First-principles data

Q: What does r2SCAN meta-GGA give for arsenic at the zinc position in ZnO (q = +1)?
A: The off-centre shift of arsenic relative to the lattice site is 0.10 Å.

Q: What does r2SCAN meta-GGA give for arsenic at the aluminum position in AlN (q = +2)?
A: The off-centre shift of arsenic relative to the lattice site is 0.00 Å.

Q: What does r2SCAN meta-GGA give for As on O's site in alpha-Al2O3 (space group R-3c) (charge +5, As relaxed off the site, like an interstitial beside a vacancy)?
A: The off-centre shift of arsenic relative to the lattice site is 1.14 Å.

Q: What does r2SCAN meta-GGA give for As on Si's site in 4H-SiC (space group P63mc) (4H polytype, quasi-cubic (k) Si site, charge +1)?
A: The off-centre shift of arsenic relative to the lattice site is 0.01 Å.

Q: What does r2SCAN meta-GGA give for As on C's site in C (space group Fd-3m) (charge +1)?
A: The off-centre shift of arsenic relative to the lattice site is 0.00 Å.

Q: What does r2SCAN meta-GGA give for arsenic at the indium position in bixbyite In₂O₃ (S₆ site of the In sublattice, net charge +2)?
A: The off-centre shift of arsenic relative to the lattice site is 0.00 Å.